First-principles data

Q: What does PBEsol give for an In₄Pd(001) slab (P4/nbm, no. 125) (thickness t = 5.8 Å)?
A: The γ_surf is 0.54 J/m2.

Task: estimate the HISS+SOC result for a Ni₂RhIr(100) slab (I4̄m2, no. 119) (thickness t = 5.4 Å) (remark: doubtful: it includes the strain energy of another functional's geometry).
Answer: γ_surf 2.77 J/m2

Q: What does r2SCAN+D3(BJ) give for a GaHgSbTe(112̄0) slab (R3m, no. 160) (thickness t = 8.9 Å)?
A: The γ_surf is 0.41 J/m2.

Q: What does PET-MAD-S 1.6 (machine-learned potential) give for a SnInCu₂(001) slab (Pmmn, no. 59) (thickness t = 14.2 Å)?
A: The γ_surf is 0.80 J/m2.

Q: What does r2SCAN+D4 give for an AuBa₂N(112̄0) slab (R3m, no. 160) (thickness t = 7.9 Å)?
A: The γ_surf is 0.43 J/m2.

Task: estimate the PBEsol result for the (010) surface of RaMg2S3 (Immm) (10.4 Å film).
Answer: γ_surf 0.48 J/m2

Q: What does PBEsol give for an Au₄Ta(110) slab (I4/mmm, no. 139) (thickness t = 8.2 Å)?
A: The γ_surf is 1.63 J/m2.

Task: estimate the PBEsol result for the (001) surface of NiSbTe (P213) (6.3 Å film).
Answer: γ_surf 0.62 J/m2

Q: What does optPBE-vdW give for a Zn₂AuNi₃(110) slab (P4/mmm, no. 123) (thickness t = 4.0 Å) (remark: doubtful: it includes the strain energy of another functional's geometry)?
A: The γ_surf is 1.30 J/m2.

Q: What does PET-OMAD-S (machine-learned potential) give for the (110) surface of Zr5Rh4Cu (P4/mmm) (4.6 Å film)?
A: The γ_surf is 1.41 J/m2.

Task: estimate the r²SCAN result for a Ti₅Te₄(101) slab (I4/m, no. 87) (thickness t = 6.9 Å).
Answer: γ_surf 1.15 J/m2

Task: estimate the PET-OMat-S (machine-learned potential) result for a Bi₂Ti(010) slab (Fddd, no. 70) (thickness t = 5.1 Å).
Answer: γ_surf 0.62 J/m2

Q: What does SCAN+rVV10 give for a RhFe₂Ti(110) slab (F4̄3m, no. 216) (thickness t = 4.2 Å) (remark: doubtful: it includes the strain energy of another functional's geometry)?
A: The γ_surf is 2.52 J/m2.

Task: estimate the MACE-MPA-0 (machine-learned potential) result for a HfCu₂S₂Se(100) slab (C2/m, no. 12) (thickness t = 9.2 Å).
Answer: γ_surf 0.19 J/m2

Task: estimate the r²SCAN result for a PdFeP(100) slab (P4/nmm, no. 129) (thickness t = 7.2 Å).
Answer: γ_surf 1.28 J/m2

Q: What does MACE-MPA-0 (machine-learned potential) give for the (10-10) surface of ZrCoZn (P-62m) (17.6 Å film)?
A: The γ_surf is 1.86 J/m2.